crystal; symmetry; functional; E_f [eV per atom]
VCoRbO4; P63; r2SCAN+U; -2.1